Calculated properties

| formula | system | method | remark | O 1s core-level shift (CLS) from the mean O binding energy in the pristine film [eV] |
|---|---|---|---|---|
| InGaZnO4 in a low-density amorphous state at 5.24 g/cm³ | O atom (neighbours Ga at 1.81 Å (which has 2 O), Zn at 1.95 Å (4 O), Zn at 1.96 Å (4 O); 2.84 Å from the defect) at an O vacancy holding one H (charge -1; as H on metal; the missing O was bonded to 2 Ga and 1 Zn; nearest metals Ga at 1.7 Å, Ga at 1.8 Å, Zn at 3.1 Å, Zn at 3.3 Å and In at 3.4 Å) | r2SCAN ΔSCF | not checked against measurements; a learned potential made the glass; metals trap two of the electrons, and in HSE06 such forms are almost never as stable as charge +1; without the cell's charged background, about 0.2 eV higher per unit of positive charge | -0.37 |